First-principles data

crystal, symmetry, case, functional, remark, average DOS within approximately ±0.2 eV of the Fermi level [states/eV per atom]
V₂TiSi₆, #21, "(001)-oriented surface, 19.1 Å thick film", DFT (LDA), -, 0.556
AuPtCa₂, #11, "(010)-oriented surface, 8.8 Å thick film", MS0, doubtful, 0.399
Nb₂TiZrN₄, #156, "(112̄0)-oriented surface, 4.5 Å thick film", r2SCAN+D3(BJ)-ATM, -, 0.571
AlZnLa, #62, "(010)-oriented surface, 9.3 Å thick film", hybrid DFT (HSE06), -, 0.427
Ga₂Zn₂Pt₂Mg, #166, -, hybrid DFT (HSE06), -, 0.200
Cd₂SSe, #59, "(100)-oriented surface, 9.7 Å thick film", MS-PBEl, -, 0.150
FeB-type ZrSi, -, "(110)-oriented surface, 9.9 Å thick film", HSE03, -, 0.327
GaSc₄C₂Sb, #187, "(112̄0)-oriented surface, 6.6 Å thick film", DFT (r2SCAN), -, 0.192
TiCu3Al2, P63/mmc, "(10-10) surface, 3.5 Å film", r2SCAN+rVV10, -, 0.727
Ba4Zn2In, R-3m, "(10-11) surface, 9.8 Å film", MS-PBEl, -, 0.856
AlZnIr₂, #225, "(110)-oriented surface, 6.3 Å thick film", r2SCAN+SOC, doubtful, 0.654
GaAuSr₄, #123, -, DFT (r2SCAN), -, 0.875